Simulation summary

Task: estimate the r2SCAN+rVV10 result for In1 Se4 Ta2 (Imm2, No. 44).
Answer: E_f -0.83 eV/atom

Q: What does DFT (r2SCAN) give for C49 TiGe2?
A: The E_f is -0.40 eV/atom.

Q: What does r2SCAN+rVV10 give for Cl14 In4 Li4 Mg3 (Cmmm, No. 65)?
A: The E_f is -1.77 eV/atom.

Task: estimate the r2SCAN+rVV10 result for half-Heusler MgCuBi (F-43m).
Answer: E_f -0.14 eV/atom

Q: What does r2SCAN+rVV10 give for Ni2 Sb1 Te1 (P-6m2, No. 187)?
A: The E_f is -0.22 eV/atom.

Task: estimate the r2SCAN+D4 result for GaAlBr4 (I41/a).
Answer: E_f -1.02 eV/atom

Q: What does DFT (r2SCAN) give for F6 Hf1 Rb2 (Fm-3m, No. 225)?
A: The E_f is -3.65 eV/atom.

Q: What does DFT (r2SCAN) give for C1 Ga1 Mg1 N3 (P3m1, No. 156)?
A: The E_f is -0.51 eV/atom.

Q: What does DFT (r2SCAN) give for Cd1 La1 Na1 O3 (Imm2, No. 44)?
A: The E_f is -2.32 eV/atom.

Task: estimate the PBE0 result for Ba1 Cl3 Li1 (Imma, No. 74).
Answer: E_f -2.42 eV/atom

Task: estimate the DFT (r2SCAN) result for H2 I1 Li1 Sr1 (Cmcm, No. 63).
Answer: E_f -0.96 eV/atom

Task: estimate the DFT (r2SCAN) result for Ir3 Na1 O9 (P-3m1, No. 164).
Answer: E_f -0.64 eV/atom

Q: What does DFT (r2SCAN) give for In5 Ir1 Sr1 (P4/mmm, No. 123)?
A: The E_f is -0.40 eV/atom.

Task: estimate the r2SCAN+rVV10 result for Hg1 O4 S1 (Pmn21, No. 31).
Answer: E_f -1.19 eV/atom
Experiment gives it a formation enthalpy of -704.17 kJ/mol (298 K).

Task: estimate the DFT (r2SCAN) result for Al2 Ga1 Li3 O6 (Pna21, No. 33).
Answer: E_f -2.71 eV/atom

Task: estimate the DFT (r2SCAN) result for Ge5 Y3 (P-62m, No. 189).
Answer: E_f -0.76 eV/atom

Q: What does DFT (r2SCAN) give for Ga1 Ge1 Sr6 (Amm2, No. 38)?
A: The E_f is -0.31 eV/atom.

Task: estimate the DFT (PBE) result for Cu2ZnHfTe4 (P-42m).
Answer: E_f -0.44 eV/atom

Q: What does r2SCAN+rVV10 give for Li1 P1 Sr1 (P63/mmc, No. 194)?
A: The E_f is -1.16 eV/atom.

Task: estimate the DFT (r2SCAN) result for SrGeF (R-3m).
Answer: E_f -2.37 eV/atom

Q: What does r2SCAN+D3 give for 1T-Ta2CS2 (P-3m1)?
A: The E_f is -1.07 eV/atom.

Task: estimate the r2SCAN+rVV10 result for Cl1 Li1 O2 (C2/m, No. 12).
Answer: E_f -0.81 eV/atom

Task: estimate the DFT (PBEsol) result for Ac1 Cu1 O3 (Pm-3m, No. 221).
Answer: E_f -2.10 eV/atom

Q: What does r2SCAN+rVV10 give for Br2 Sc1 (P-3m1, No. 164)?
A: The E_f is -1.74 eV/atom.